- Si2N2O on Si(001), Si dangling bond (backed by three Si, a centre of the Pb family) near the interface, 0.9 Å into the Si from interface 1: HSE06 (remark: one site in one model) net spin moment (charge state +1) 0.00 μB, length of the Si atom's shortest bond, to Si (charge state +1) 2.331 Å, intrinsic atomic orbital (IAO) charge of the Si atom (charge state +1) 0.20 e
- F adatom on freestanding monolayer 1T-SnS2: HSE06 (remark: the same atoms are lower as another defect; such sites, shapes and spins missed their lab check) net spin moment (charge +1) 0.0 μB, distance from the F atom to its nearest neighbour, S (charge +1) 1.59 Å, height of the F atom above the sheet's outer atomic plane (charge +1) 1.53 Å, Bader charge of the F atom (charge +1) -0.66 e, net spin moment (charge 0) 1 μB, distance from the F atom to its nearest neighbour, Sn (charge 0) 2.00 Å
- interstitial H near the a-Al2O3/a-InGa3Zn2O8 interface, 2.4 Å deep in the amorphous Al2O3 measured from interface #2, number of bonds: 1 to O for charge +1 e, 2 to Al for charge -1 e: HSE06 (remark: one site in one model) net spin moment (charge state 0) 1 μB, intrinsic atomic orbital (IAO) charge of the H atom (charge state 0) 0.05 e, largest Hirshfeld spin of one atom, on H (charge state 0) 0.43 μB
- an O vacancy near the interface of amorphous HfO2 on amorphous InGaZnO4, 0.7 Å into the amorphous HfO2 from interface 2, at a site bonded to 2 Hf + 1 Zn: HSE06 (remark: one site in one model) net spin moment (charge state 0) 0.00 μB, shortest distance across the vacancy, Zn-Hf (charge state 0) 3.29 Å
- V_C near the 4H-SiC/SiO2 interface, SiO2 on both polar faces, 5.8 Å inside 4H-SiC from interface 2, where its C face (000-1) meets SiO2, site bonded to 4 Si: HSE06 (remark: one site in one model) net spin moment (charge state +2) 0.00 μB, shortest distance across the vacancy, Si-Si (charge state +2) 3.24 Å
- Sb_Ge in free-standing puckered monolayer GeSe: HSE06 (remark: such sites, shapes and spins missed their lab check) net spin moment (charge +1) 0.0 μB, distance from the Sb atom to its nearest neighbour, Se (charge +1) 2.58 Å, Bader charge of the Sb atom (charge +1) 1.00 e, net spin moment (charge 0) 1 μB, distance from the Sb atom to its nearest neighbour, Se (charge 0) 2.62 Å, Bader charge of the Sb atom (charge 0) 0.70 e
- near-interface Ga_Al in an a-Al2O3/a-InGaZnO4 stack, 5-coordinated site (all O) in amorphous InGaZnO4, 0.3 Å away from interface 1: HSE06 (remark: one site in one model) net spin moment (charge state 0) 0.00 μB, length of the Ga atom's shortest bond, to O (charge state 0) 1.805 Å, intrinsic atomic orbital (IAO) charge of the Ga atom (charge state 0) 1.12 e
- interstitial H near the interface of Si0.5Ge0.5 strained to Si(001), bonded to 2 Si (charge +1) or 1 Si (charge -1), 1.4 Å into Si from interface 1: HSE06 (remark: one site in one model) net spin moment (charge state 0) 1 μB, length of the H atom's shortest bond, to Si (charge state 0) 1.612 Å, intrinsic atomic orbital (IAO) charge of the H atom (charge state 0) -0.11 e, largest Hirshfeld spin of one atom, on Si (charge state 0) 0.19 μB
- an O vacancy near the interface of orthorhombic Hf0.5Zr0.5O2(100) on amorphous SiO2, 5.7 Å into the amorphous SiO2 from interface 1, at a site bonded to 2 Si: HSE06 (remark: one site in one model) net spin moment (charge state +1) 1 μB, shortest distance across the vacancy, Si-Si (charge state +1) 4.82 Å, largest Hirshfeld spin of one atom, on Si (charge state +1) 0.67 μB
- substitutional OH on the Se site in freestanding single-layer 1T-SnSe2: HSE06 (remark: a carrier spreads over the cell; such sites, shapes and spins missed their lab check) net spin moment (charge 0) 1 μB
- Al on Ga's site in free-standing monolayer GaTe: HSE06 (remark: such sites, shapes and spins missed their lab check) net spin moment (charge +1) 1 μB, distance from the Al atom to its nearest neighbour, Ga (charge +1) 2.55 Å, Bader charge of the Al atom (charge +1) 1.83 e, net spin moment (charge 0) 0.0 μB, distance from the Al atom to its nearest neighbour, Ga (charge 0) 2.49 Å, Bader charge of the Al atom (charge 0) 1.87 e
- H interstitial near the interface of SiO2 and Si0.75Ge0.25(001) strained to Si, 6.8 Å from interface 2 toward the Si0.75Ge0.25 bulk, bonded to 1 Ge and 1 Si when q = +1, to 1 Si when q = -1: HSE06 (remark: one site in one model) net spin moment (charge state +1) 0.00 μB, length of the H atom's shortest bond, to Si (charge state +1) 1.562 Å, intrinsic atomic orbital (IAO) charge of the H atom (charge state +1) -0.12 e
- a regular O atom (as a self-trapping site) near the interface of SiO2 on Si3N4, 1.7 Å into the amorphous SiO2 from interface 2, at a site bonded to 2 Si: HSE06 (remark: one site in one model) net spin moment (charge state 0) 0.00 μB
- vacant O site near the interface of SiO2 on both polar faces of GaN, Ga-face (0001) GaN/a-SiO2 interface 1, site 1.2 Å into the SiO2, bonded to 1 Ga + 1 Si: HSE06 (remark: one site in one model) net spin moment (charge state +2) 0.00 μB, shortest distance across the vacancy, Si-Ga (charge state +2) 4.61 Å
- silicon vacancy close to the Si(110)/SiO2 interface, 2.9 Å into the Si from interface 1, Si coordination 4: HSE06 (remark: one site in one model) net spin moment (charge state +1) 1 μB, shortest distance across the vacancy, Si-Si (charge state +1) 2.79 Å, largest Hirshfeld spin of one atom, on Si (charge state +1) 0.35 μB
- extra aluminum atom in amorphous hydrogenated silicon carbide (a-SiC:H) with H content of 42%, q = 0 e, averaged over the simulation cells: r2SCAN (remark: the glass is a bond-switching model) net spin moment (at the start of migration) 1 μB, distance from Al to its nearest atom (at the start of migration) 1.83 Å, strain energy of the glass (at the start of migration) 5.24 eV